We ran HSE06+SOC on electron carriers in tetragonal ZrTiO₄ (space group I4₁/a, #88) and found that its maximum power factor per unit relaxation time (PF/τ) at 300 K is 22 ×10¹⁰ W/(m K² s), its maximum power factor per unit relaxation time (PF/τ) at 600 K is 42 ×10¹⁰ W/(m K² s) and its maximum power factor per unit relaxation time (PF/τ) at 900 K is 49 ×10¹⁰ W/(m K² s). We ran r²SCAN on melilite-type Ca₂ZnSi₂O₇ and found that its electron polaron coupling constant α is 2.93, its electron polaron binding energy is 164 meV, its electron polaron effective mass is 0.88 m_e, its α_h is 8.25 and its averaged LO-phonon energy E_LO is 54 meV.